Within r2SCAN meta-GGA, a Zn atom (neighbours O at 1.94, 2.03 and 2.03 Å; H at 1.68 Å; nearest metal In at 2.94 Å; 1.68 Å from the defect) at an O vacancy holding one H (charge 0; as H on metal; the missing O was bonded to 2 In and 1 Zn; nearest metals Zn at 1.9 Å, In at 2.1 Å, In at 2.9 Å, In at 3.2 Å and In at 3.4 Å) in amorphous In-Zn oxide (In:Zn = 1:1) (remark: not checked against measurements; a learned potential made the glass; it may ionize in a larger cell; the isotropic part lacks core polarization; this form is never the stable one in HSE06) is found to have a ⁶⁷Zn Fermi contact coupling constant of 17.7 MHz, a ⁶⁷Zn hyperfine principal value (smallest in magnitude) of 16.2 MHz, an intermediate-magnitude principal component of the zinc-67 hyperfine interaction of 16.6 MHz and a largest-magnitude principal value of the ⁶⁷Zn hyperfine tensor of 20.4 MHz.
A Zn atom (neighbours O at 1.83 and 1.87 Å; nearest metal Ga at 2.62 Å; 2.04 Å from the defect) at an O vacancy holding one H (charge 0; as H on metal; the missing O was bonded to 2 Ga and 2 Zn; nearest metals Zn at 2.0 Å, Zn at 2.1 Å, Ga at 2.1 Å, Ga at 2.3 Å and Zn at 3.1 Å) in amorphous In-Ga-Zn oxide (In:Ga:Zn = 1:3:6) was studied in HSE06 on r2SCAN geometries (remark: not checked against measurements; a learned potential made the glass; the isotropic part lacks core polarization; this form is never the stable one in HSE06), where its ⁶⁷Zn Fermi contact coupling constant equals 176 MHz, its ⁶⁷Zn hyperfine principal value (smallest in magnitude) equals 160 MHz, its intermediate-magnitude principal component of the zinc-67 hyperfine interaction equals 168 MHz and its largest-magnitude principal value of the ⁶⁷Zn hyperfine tensor equals 200 MHz.